Computed values

Au5Pd (C2/m, #12) by DFT-r2SCAN → volume per atom 17.1 Å³ per atom